First-principles data

Within GGA-PBE, monoclinic InCuP2S6 [Cc, #9] is found to have a density of 2.91 g/cm³, an energy above competing phases of -2 meV/atom and a cohesive energy of 3.46 eV/atom.

triclinic Cu3Mo2O10H2 [P-1, #2] was studied in r²SCAN, where its density equals 4.36 g/cm³, its energy above competing phases equals -4 meV/atom and its cohesive energy equals 4.74 eV/atom. In experiments on Cu3Mo2O10H2 (lindgrenite, P21/c), the density is 4.26 g/cm³.

Within r²SCAN, monoclinic BiAsO4 [P21/m, #11] is found to have a density of 6.48 g/cm³ and a cohesive energy of 4.17 eV/atom. Experimentally, BiAsO4 (monoclinic, P21/c) has a density of 7.14 g/cm³ (298 K).

cubic Sn2Pd [Fm-3m, #225] was studied in r²SCAN, where its density equals 8.39 g/cm³, its energy above competing phases equals -2 meV/atom, its cohesive energy equals 3.88 eV/atom and its states at Fermi level equals 0.35 per eV per atom.

Ruddlesden-Popper PbBa2O4 [I4/mmm, #139] was studied in r²SCAN, where its density equals 7.29 g/cm³, its energy above competing phases equals -23 meV/atom and its cohesive energy equals 4.82 eV/atom. In the lab, it shows a density of 7.34 g/cm³ (tetragonal).

BaRh2Pb3 [P6/mmm] was studied in r²SCAN, where its density equals 10.34 g/cm³, its energy above competing phases equals 201 meV/atom, its cohesive energy equals 3.77 eV/atom and its states at Fermi level equals 0.76 per eV per atom.

Within GGA-PBE, cubic Al3U [Pm-3m, #221] is found to have a density of 6.79 g/cm³, an energy above competing phases of 2 meV/atom, a cohesive energy of 4.29 eV/atom and a states at Fermi level of 1.47 per eV per atom. Experimentally, Al3U (Pm-3m) has a density of 6.8 g/cm³ (AuCu3 type, X-ray density).

rocksalt KBr [Fm-3m, #225] was studied in GGA-PBE, where its density equals 2.62 g/cm³, its energy above competing phases equals -1153 meV/atom and its cohesive energy equals 2.89 eV/atom. As measured, it has a density of 2.75 g/cm³ (NaCl type, 293 K, X-ray) and a cohesive energy of 3.12 eV per atom (NaCl structure).

Within r²SCAN, monoclinic ReMgO4 [C2/m, #12] is found to have a density of 7.11 g/cm³, an energy above competing phases of 10 meV/atom and a cohesive energy of 5.61 eV/atom.

monoclinic MgAs2O4 [P21, #4] was studied in GGA-PBE, where its density equals 3.45 g/cm³, its energy above competing phases equals 23 meV/atom and its cohesive energy equals 4.50 eV/atom.

Within r2SCAN+U+rVV10, monoclinic Fe2OBr4 [C2/m, #12] is found to have a density of 3.51 g/cm³.

triclinic Ni3Ca2F15 [P1, #1] was studied in r2SCAN+U, where its density equals 3.63 g/cm³.

Within r2SCAN+rVV10, monoclinic Co2CaO4 [Pm, #6] is found to have a density of 4.97 g/cm³, an energy above competing phases of 88 meV/atom and a cohesive energy of 5.27 eV/atom.

Within r²SCAN, hexagonal GaAg3 [P63/mmc, #194] is found to have a density of 9.66 g/cm³, an energy above competing phases of 27 meV/atom, a cohesive energy of 2.85 eV/atom and a states at Fermi level of 0.31 per eV per atom.

tetragonal YYbAs [I4/mmm, #139] was studied in r2SCAN+rVV10, where its density equals 7.84 g/cm³, its energy above competing phases equals 87 meV/atom, its cohesive energy equals 4.36 eV/atom and its states at Fermi level equals 0.81 per eV per atom.

Within r2SCAN+rVV10, orthorhombic MgCs2Cl4 [Pnma, #62] is found to have a density of 3.08 g/cm³, an energy above competing phases of 30 meV/atom and a cohesive energy of 3.55 eV/atom.